Computed values

Nowotny–Juza LiZnP was studied in DD-RSH-CAM with spin-orbit coupling, where its calculated DD-RSH-CAM minimum direct gap minus fundamental gap equals 0.79 eV.
Within DD-RSH-CAM with spin-orbit coupling, CsBa2Br5 (I4/mcm) is found to have a calculated DD-RSH-CAM minimum direct gap minus fundamental gap of 0.15 eV.
CsLuO2 (P6_3/mmc) was studied in DD-RSH-CAM with spin-orbit coupling, where its calculated DD-RSH-CAM minimum direct gap minus fundamental gap equals 0.39 eV.
InPaO4 (C2/c) was studied in DD-RSH-CAM with spin-orbit coupling, where its calculated DD-RSH-CAM minimum direct gap minus fundamental gap equals 0.06 eV.